First-principles data

r2SCAN predicts that an iodine dopant on a bromine site in zincblende LiBr (1 out of 27) has a unit-cell edge length a of 5.869 Å, a mean dopant–neighbour distance over the 4 closest atoms of 2.717 Å and a relative variation of the volume per atom of 1.113 %.
MS1 predicts that a bismuth dopant on a germanium site (site 2 of 2) in La5Ge2Te [Fmmm] (1 out of 8) has an electronic density of states near the Fermi level (within about 0.4 eV) of 1.083 states/eV per atom.